Calculated properties

With DFT-PBE, we obtain for In₂GaAlS₆ (P6̄m2, hexagonal) (remark: doubtful: it includes the strain energy of another functional's geometry) an E_form of -0.58 eV atom⁻¹.
Calculations on HfGe₂SiO₈ (P3m1, trigonal) with DFT-PBEsol yield an E_form of -2.29 eV atom⁻¹.
With DFT-r2SCAN, we obtain for TaNbCN (R3m, rhombohedral) an average DOS within approximately ±0.2 eV of the Fermi level of 0.268 states/eV per atom and a mean Fermi speed of 8.258 10⁵ m/s.
Calculations on GaScAl₂O₆ (Imm2, orthorhombic) with DFT-PBEsol yield a volume of 9.3 Å^3/atom.
Calculations on Si3CO8 (C2) (+1.5% biaxial strain in the (001) plane) with PBE+D3 yield an average electron effective mass of 0.69 mₑ.
Calculations on ordered Ca₀.₂₅Sr₀.₇₅ (Pm3̄m, cubic) with DFT-PBE yield a Drude ħω_p (rms average over x, y and z) of 2.149 eV and a ⟨ρλ⟩ (orientational average) of 20.28 10⁻¹⁶ Ω m².
Calculations on NaBiTi₂O₆ (bismuth sodium titanate) (P4/mmm, tetragonal) with DFT-HSE06 yield a theoretical band gap E_g of 3.48 eV. In the lab, Na0.5Bi0.5TiO3 (alloy, R3c) shows an optical gap of 3.03 eV (ceramic, direct-gap Tauc plot, UV-visible Tauc plot).
With DFT-PBEsol, we obtain for a sheet of In2TeSe (remark: doubtful) an IP of 5.33 eV.
Calculations on C14 NbFe₂ with DFT-PBE yield a volume of 13.0 Å^3/atom.
With Stillinger-Weber (force field), we obtain for Cd₃HgSTe₃ (Ima2, orthorhombic) a modulus of rigidity (Hill average) of 21.26 GPa, a Young's modulus (Voigt–Reuss–Hill average) of 55.37 GPa, a maximum zone-centre vibrational frequency of the computational cell of 331.4 cm⁻¹, an energy relative to the R3m ordering of 0.192 meV atom⁻¹, a ν_VRH of 0.302 and a longitudinal wave speed c_L in a polycrystal of 3.455 km/s.
Calculations on a sheet of In2Sb2STe5 with optB88-vdW (remark: doubtful) yield an IP of 5.66 eV.
With LAK, we obtain for NbCr2ZrP4 (Pm) (at 6 GPa) a net magnetic moment μ of 0.64 μB/atom.